At the DFT-HSE06 level, Be on Ga's site next to Ca on Ga's site in β-Ga2O3 [C2/m] (charge -1, spin 1/2, on the Ga site with 4 O at a mean 1.84 Å and the Ga site with 6 O at a mean 2.00 Å, about C1 symmetry, nucleus: Ga with 6 O at 1.92 to 2.08 Å, 4.0 Å from the atom with the most spin) (remark: the isotropic part lacks core polarization) shows a gallium-69 contact hyperfine constant of -10.7 MHz and a ⁶⁹Ga anisotropic hyperfine parameter b (A∥ = a + 2b) of 0.70 MHz.